First-principles data

monoclinic Mg₅CdO₆ (magnesium cadmium oxide) (C2/m, no. 12) by AFQMC on cohesion (against r2SCAN) → ΔE_coh (AFQMC − DFT) -0.04 eV/atom
rhombohedral ZnMnTi₂O₆ (zinc manganese titanium oxide) (R3, no. 146) by HSE06 hybrid DFT → magnetic moment per atom 0.00 Bohr magnetons per atom
hexagonal Th₃Pt₅ intermetallic (P6̄2m, no. 189) by r2SCAN meta-GGA → mass per unit volume 15.76 g cm⁻³, energy above the convex hull of competing phases 4 meV/atom, atomization energy per atom 7.10 eV/atom, DOS at the Fermi level 0.46 per eV per atom
cubic Au₂ZrAl intermetallic (Fm3̄m, no. 225), (211) surface plane by r2SCAN meta-GGA → work function φ 4.07 eV
half-Heusler ZrPdGe (F-43m) by HSE06, with r2SCAN's spin-orbit correction → calculated bandgap of the PV cell absorber 0.84 eV
Ti6GaSb (Pm-3), species: O2 by r2SCAN meta-GGA → exothermicity of the O₂ uptake reaction 12.40 eV per molecule, first-step gravimetric O₂ capacity 1.3 %
LiCaP (Pnma), (100) surface by r2SCAN meta-GGA → surface energy per unit area 0.95 J/m2
hexagonal ZrMn₂ intermetallic (P6₃/mmc, no. 194), (101̄2) surface plane by r2SCAN meta-GGA → work function φ 3.66 eV
LaNiSb (F-43m) by r2SCAN meta-GGA → E(ZrBeSi-type) − E(this structure) -33 meV/atom
tetragonal RhCu₈ intermetallic (I4/mmm, no. 139) by r2SCAN, at 300 K with vibrations → V(300 K) from r2SCAN with phonon contributions 11.91 Å^3/atom
hexagonal Ca₂ZnSn₃ intermetallic (P6₃/mmc, no. 194) by r2SCAN meta-GGA → modulus of elasticity in shear 28 GPa, Young's modulus E 68 GPa
monoclinic Mn₂Sn₃O₈ (manganese tin oxide) (C2/m, no. 12) by r2SCAN meta-GGA → average volume per atom 12.9 Å^3/atom